Computed values

When MgHfO3 (Cmcm) is calculated with hybrid DFT (HSE06), the enthalpy of formation is -3.09 eV per atom.
When NiFrH (Cmcm, orthorhombic) is calculated with DFT-LDA (remark: doubtful: it includes the strain energy of another functional's geometry), the enthalpy of formation is 0.05 eV per atom.
When RhAsS (P213, cubic) is calculated with hybrid DFT (HSE06) (remark: doubtful: it includes the strain energy of another functional's geometry), the enthalpy of formation is -0.86 eV per atom.
When W6MoTa (Cmmm, orthorhombic) is calculated with BLYP, the enthalpy of formation is -0.05 eV per atom.
When Pd3Au3Cu3InSn2 (P-1) is calculated with DFT (r2SCAN), the enthalpy of formation is -0.21 eV per atom.
When PbSn3Ge4Si4 (P1, triclinic) is calculated with WC (remark: doubtful: it includes the strain energy of another functional's geometry), the enthalpy of formation is 0.12 eV per atom.
We ran hybrid DFT (HSE06) on AlCoRuHf (F-43m, cubic) and found that its enthalpy of formation is -0.73 eV per atom.
When ScNi2P2 (P-3m1) is calculated with PET-OMat-S (machine-learned potential), the enthalpy of formation is -0.91 eV per atom.